## aluminum nitride, complex of a titanium atom occupying an aluminum lattice site and a zirconium atom occupying an aluminum lattice site, charge 0, spin 1, about Cs symmetry, nucleus: Al with 4 N at 1.88 to 1.91 Å, 3.02 Å from the atom with the most spin, mean of 2 alike
DD-PBE0 on HSE06 geometries results
remark: the ground state is unsure
²⁷Al nuclear quadrupole coupling constant (NQCC): -1.91 MHz
spin density integrated over the atom's Voronoi cell: 0.003 electrons

## alpha-Al2O3 (R-3c), interstitial Ta, charge 0, spin 1/2, about C1 symmetry, nucleus: Al with 5 O at 1.78 to 2.06 Å, 2.31 Å from the atom with the most spin
DD-PBE0 on HSE06 geometries results
²⁷Al nuclear quadrupole coupling constant (NQCC): -11.9 MHz
spin density integrated over the atom's Voronoi cell: 0.015 electrons